Computed values

monoclinic BaAuFeF₆ (No. 5) was studied in GW (G0W0@HSE06), where its calculated band gap equals 5.08 eV.